Simulation summary

The removal of one surface atom as GaF3(g) on HF-modified GaN(0001) (3.8 HF adsorbed per nm², top Ga initially 75% OH-capped and 25% H₂O-capped) (cell area 1.05 nm²) was studied in r2SCAN+rVV10 (remark: not checked against measurements; a rebuilt layer, which a real surface needn't reach; an upper bound; the polar slab has an unscreened field; the starting surface has a lower form), where its energy of removal at the most favourable site found, using surface ligands where any are needed equals 4.28 eV.
The removal of one surface atom as SiF3(g) on initially bare Si(100), with buckled dimers (p(2×2)), after adsorbing 13.5 F per nm² (1.18 nm² cell) was studied in RPBE//r2SCAN+rVV10 (remark: not checked against measurements; a rebuilt layer, which a real surface needn't reach; an upper bound), where its energy of removal at the most favourable site found, using surface ligands where any are needed equals 2.32 eV.
Within RPBE//r2SCAN+rVV10, the removal of one surface atom as SiBr(g) on 4H-SiC(11-20), clean before adsorbing 7.5 Br nm⁻² (cell area 1.07 nm²) (remark: not checked against measurements; an upper bound) is found to have an energy of removal at the most favourable site found, using surface ligands where any are needed of 1.95 eV.
The removal of one surface atom as Ta(g) on initially clean Ta(110) after adsorption of 6.5 Cl atoms per nm² (cell area 0.92 nm²) was studied in rev-vdW-DF2//r2SCAN+rVV10 (remark: not checked against measurements; an upper bound), where its energy of removal at the most favourable site found, using surface ligands where any are needed equals 9.27 eV.